Calculations on the (101) surface plane of LuMnRu intermetallic (space group Imma) with RPBE yield an adsorption energy of whole CO in RPBE of -2.21 eV.
With RPBE, we obtain for the (100) surface plane of antiperovskite Sr3PbO an adsorption energy of whole CO in RPBE of -0.80 eV.